Simulation summary

ordered Pb2Si0.5Ge0.5 (space group P4/mmm) was studied in DFT-PBE, where its volume equals 31 Å³ per atom.